DFT results

compound, symmetry, system, functional, surface energy [J/m²]
Al1 Na1 Ni2 O6(010), "Cc, no. 9", without spin polarization, r²SCAN+U+rVV10, 2.09
half-Heusler HfIrBi(331), "F-43m, no. 216", -, DFT (r2SCAN), 1.65